Simulation summary

| Formula | Case | Theory | Remark | ⁷¹Ga quadrupole coupling C_Q (eQV_zz/h) [MHz] |
|---|---|---|---|---|
| amorphous gallium-zinc oxide (2:1 Ga:Zn) | Ga atom (bonded to 4 O at 1.80 to 1.85 Å), no defects, quench #3 | LAK on r2SCAN geometries | such values missed their lab check; a learned potential made the glass | 10.6 |